{"compound": "MgTe", "space_group": "R-3m, #166", "method": "r2SCAN+D3(BJ)", "calculated energy gap [eV]": 2.51, "measured": "MgTe (phase not stated): band gap 3.49 eV"}
{"compound": "SiAsS", "space_group": "P-1, #2", "system": "+2.4% uniaxial strain along [100]", "method": "DD-r2SCANH", "calculated energy gap [eV]": 2.21}